Q: What does r2SCAN give for Al4SnSiSe2 (space group I-4, No. 82)?
A: The crystallographic density D_x is 3.409 g/cm^3, the mean nearest-neighbour (NN) spacing is 2.486 Å, the lattice parameter along the a axis is 5.833 Å, the lattice constant c is 11.81 Å, the mean separation ⟨d⟩ between silicon and its 4 closest neighbors is 2.435 Å and the mean separation ⟨d⟩ between tin and its 4 closest neighbors is 2.597 Å.

Q: What does r2SCAN give for Li2AlInSeS3 (space group P1, No. 1)?
A: The crystallographic density D_x is 3.109 g/cm^3, the mean nearest-neighbour (NN) spacing is 2.349 Å, the lattice parameter along the a axis is 5.683 Å, the b is 5.741 Å, the lattice constant c is 6.728 Å and the mean separation ⟨d⟩ between aluminum and its 4 closest neighbors is 2.295 Å.

Task: estimate the r2SCAN result for CsRb3Sr2Ca2As4 (space group Fmm2).
Answer: crystallographic density D_x 3.451 g/cm^3, mean nearest-neighbour (NN) spacing 3.200 Å, lattice parameter along the a axis 10.62 Å, b 10.62 Å, lattice constant c 16.12 Å and average Rb nearest-neighbor distance 3.511 Å

Task: estimate the PBEsol result for ZnTa3B8 (space group P6/mmm).
Answer: crystallographic density D_x 10.51 g/cm^3, mean nearest-neighbour (NN) spacing 1.987 Å, lattice parameter along the a axis 3.060 Å, lattice constant c 13.54 Å and mean Zn-site bond distance (CN = 12) 2.521 Å

Q: What does r2SCAN give for CuAu-I ordered InGaAs2 (space group P-4m2)?
A: The crystallographic density D_x is 5.437 g/cm^3, the mean nearest-neighbour (NN) spacing is 2.518 Å, the lattice parameter along the a axis is 4.152 Å, the lattice constant c is 5.923 Å and the mean As-site bond distance (CN = 4) is 2.552 Å.

Q: What does r2SCAN give for Ag2AuCu2 (space group Cm)?
A: The crystallographic density D_x is 11.88 g/cm^3, the mean nearest-neighbour (NN) spacing is 2.657 Å, the lattice parameter along the a axis is 8.420 Å, the b is 4.047 Å, the lattice constant c is 5.858 Å and the ∠(a, c) of the conventional cell is 130.9 °.

Q: What does PBEsol give for Hf2ZrCo3Ni3Ga3 (space group Imm2)?
A: The crystallographic density D_x is 10.43 g/cm^3, the mean nearest-neighbour (NN) spacing is 2.583 Å, the lattice parameter along the a axis is 4.233 Å, the b is 12.70 Å, the lattice constant c is 5.983 Å and the mean separation ⟨d⟩ between hafnium and its 8 closest neighbors is 2.587 Å.

Q: What does r2SCAN give for Pb2Zn2S3Se (space group R3m, No. 160)?
A: The crystallographic density D_x is 5.537 g/cm^3, the mean nearest-neighbour (NN) spacing is 2.526 Å, the lattice parameter along the a axis is 3.984 Å, the lattice constant c is 47.16 Å and the mean Pb-site bond distance (CN = 4) is 2.856 Å.

Task: estimate the PBEsol result for TaPtGe (space group P21/m, No. 11).
Answer: crystallographic density D_x 15.59 g/cm^3, mean nearest-neighbour (NN) spacing 2.565 Å, lattice parameter along the a axis 4.238 Å, b 3.496 Å, lattice constant c 6.568 Å and ∠(a, c) of the conventional cell 100.9 °

Q: What does r2SCAN give for Sr2FeO2Cl2 (space group I4/mmm, No. 139)?
A: The crystallographic density D_x is 4.418 g/cm^3, the mean nearest-neighbour (NN) spacing is 2.406 Å, the lattice parameter along the a axis is 4.046 Å, the lattice constant c is 15.34 Å and the mean Fe-site bond distance (CN = 4) is 2.023 Å.

Q: What does r2SCAN give for Si4SeS5O2 (space group P1, No. 1)?
A: The crystallographic density D_x is 2.514 g/cm^3, the mean nearest-neighbour (NN) spacing is 1.893 Å, the lattice parameter along the a axis is 5.740 Å, the b is 5.793 Å, the lattice constant c is 9.167 Å and the mean separation ⟨d⟩ between sulfur and its 2 closest neighbors is 2.132 Å.

Q: What does r2SCAN give for Ni2Sn3 (space group P63/mmc)?
A: The crystallographic density D_x is 8.405 g/cm^3, the mean nearest-neighbour (NN) spacing is 2.587 Å, the lattice parameter along the a axis is 4.171 Å, the lattice constant c is 12.42 Å and the mean distance between the Sn site and its first-shell neighbors is 2.767 Å.

Task: estimate the HSE06 result for CsRb3Ni2O4 (space group Amm2, No. 38).
Answer: crystallographic density D_x 3.915 g/cm^3, mean nearest-neighbour (NN) spacing 2.178 Å, lattice parameter along the a axis 6.025 Å, b 6.036 Å, lattice constant c 13.31 Å and mean separation ⟨d⟩ between cesium and its 5 closest neighbors 3.021 Å

Task: estimate the PBEsol result for SnTe (space group P63/mmc, No. 194).
Answer: crystallographic density D_x 5.237 g/cm^3, mean nearest-neighbour (NN) spacing 3.077 Å, lattice parameter along the a axis 5.329 Å, lattice constant c 6.350 Å and shortest Sn–X distance (X any atom) 3.077 Å
In experiments on SnTe (Fm-3m), the density is 6.5 g/cm³.

Task: estimate the PBEsol result for W5TiN6 (space group P3m1, No. 156).
Answer: crystallographic density D_x 12.56 g/cm^3, mean nearest-neighbour (NN) spacing 1.960 Å, lattice parameter along the a axis 2.940 Å, lattice constant c 18.57 Å and mean Ti-site bond distance (CN = 4) 1.912 Å

Task: estimate the PBEsol result for TiNb2CN2 (space group Cm).
Answer: crystallographic density D_x 7.201 g/cm^3, mean nearest-neighbour (NN) spacing 2.180 Å, lattice parameter along the a axis 7.572 Å, b 2.950 Å, lattice constant c 5.818 Å and ∠(a, c) of the conventional cell 103.8 °

Task: estimate the r2SCAN result for TiPS (space group Immm, No. 71).
Answer: crystallographic density D_x 3.973 g/cm^3, mean nearest-neighbour (NN) spacing 2.394 Å, lattice parameter along the a axis 3.347 Å, b 4.731 Å, lattice constant c 11.71 Å and mean S-site bond distance (CN = 4) 2.511 Å

Task: estimate the r2SCAN result for HgGe2ZnTe4 (space group C2/m, No. 12).
Answer: crystallographic density D_x 7.321 g/cm^3, mean nearest-neighbour (NN) spacing 2.911 Å, lattice parameter along the a axis 13.85 Å, b 4.174 Å, lattice constant c 7.368 Å and ∠(a, c) of the conventional cell 101.0 °

Task: estimate the PBEsol result for Al3BN4 (space group R3m, No. 160).
Answer: crystallographic density D_x 3.270 g/cm^3, mean nearest-neighbour (NN) spacing 1.764 Å, lattice parameter along the a axis 2.983 Å, lattice constant c 29.21 Å and mean distance between the N site and its first-shell neighbors 1.822 Å

Q: What does r2SCAN give for Ba2CaSe3 (space group P-3m1, No. 164)?
A: The crystallographic density D_x is 4.627 g/cm^3, the mean nearest-neighbour (NN) spacing is 3.175 Å, the lattice parameter along the a axis is 4.528 Å, the lattice constant c is 11.15 Å and the mean Se-site bond distance (CN = 6) is 3.211 Å.

Q: What does r2SCAN give for Ru3Ni3Ge2Si (space group P-62m, No. 189)?
A: The crystallographic density D_x is 9.696 g/cm^3, the mean nearest-neighbour (NN) spacing is 2.340 Å, the lattice parameter along the a axis is 5.873 Å, the lattice constant c is 3.741 Å and the mean Ru-site bond distance (CN = 11) is 2.687 Å.

Task: estimate the HSE06 result for CaVZnF6 (space group P312, No. 149).
Answer: crystallographic density D_x 3.709 g/cm^3, mean nearest-neighbour (NN) spacing 2.076 Å, lattice parameter along the a axis 5.350 Å, lattice constant c 4.883 Å and mean Ca-site bond distance (CN = 6) 2.294 Å

Q: What does r2SCAN give for Cs3KRb2Au3Cl3 (space group Cm, No. 8)?
A: The crystallographic density D_x is 4.388 g/cm^3, the mean nearest-neighbour (NN) spacing is 3.349 Å, the lattice parameter along the a axis is 8.378 Å, the b is 14.51 Å, the lattice constant c is 8.599 Å and the ∠(a, c) of the conventional cell is 109.0 °.

Q: What does PBEsol give for CaGa3 (space group Pm-3m, No. 221)?
A: The crystallographic density D_x is 5.367 g/cm^3, the mean nearest-neighbour (NN) spacing is 3.010 Å, the lattice parameter along the a axis is 4.256 Å and the mean Ga-site bond distance (CN = 12) is 3.010 Å.

Q: What does r2SCAN give for Sc2NiGa3 (space group P3m1, No. 156)?
A: The crystallographic density D_x is 5.839 g/cm^3, the mean nearest-neighbour (NN) spacing is 2.575 Å, the lattice parameter along the a axis is 4.172 Å, the lattice constant c is 6.751 Å and the mean Ni-site bond distance (CN = 10) is 2.725 Å.

Task: estimate the HSE06 result for Pb5SnS6 (space group P-3m1, No. 164).
Answer: crystallographic density D_x 7.103 g/cm^3, mean nearest-neighbour (NN) spacing 2.966 Å, lattice parameter along the a axis 4.202 Å, lattice constant c 20.60 Å and mean S-site bond distance (CN = 6) 2.972 Å

Task: estimate the r2SCAN result for Cu2In3 (space group P-3m1).
Answer: crystallographic density D_x 8.135 g/cm^3, mean nearest-neighbour (NN) spacing 2.717 Å, lattice parameter along the a axis 4.501 Å, lattice constant c 5.487 Å and mean distance between the In site and its first-shell neighbors 2.931 Å

Q: What does r2SCAN give for TiOsCoGa (space group F-43m)?
A: The crystallographic density D_x is 11.53 g/cm^3, the mean nearest-neighbour (NN) spacing is 2.579 Å, the lattice parameter along the a axis is 5.956 Å and the mean Os-site bond distance (CN = 8) is 2.579 Å.

Task: estimate the r2SCAN result for ScAgSe2 (space group P3m1, No. 156).
Answer: crystallographic density D_x 5.407 g/cm^3, mean nearest-neighbour (NN) spacing 2.629 Å, lattice parameter along the a axis 3.955 Å, lattice constant c 7.045 Å and mean distance between the Se site and its first-shell neighbors 2.714 Å
Experimentally, ScAgSe2 (orthorhombic, AgErSe2 type, P212121) has a density of 5.33 g/cm³ (X-ray density).

Task: estimate the r2SCAN result for Ta2GaC (space group R3m, No. 160).
Answer: crystallographic density D_x 13.03 g/cm^3, mean nearest-neighbour (NN) spacing 2.332 Å, lattice parameter along the a axis 3.087 Å, lattice constant c 20.55 Å and mean Ta-site bond distance (CN = 3) 2.178 Å
When Ta2GaC (P63/mmc) is measured, the density is 13.05 g/cm³ (theoretical density from lattice parameters).

Task: estimate the r2SCAN result for BaSrPF (space group P4/nmm, No. 129).
Answer: crystallographic density D_x 4.099 g/cm^3, mean nearest-neighbour (NN) spacing 2.848 Å, lattice parameter along the a axis 5.152 Å, lattice constant c 8.392 Å and mean P-site bond distance (CN = 4) 3.020 Å

Q: What does PBEsol give for CsKPF6 (space group P3m1)?
A: The crystallographic density D_x is 3.250 g/cm^3, the mean nearest-neighbour (NN) spacing is 2.028 Å, the lattice parameter along the a axis is 5.854 Å and the mean P-site bond distance (CN = 6) is 1.790 Å.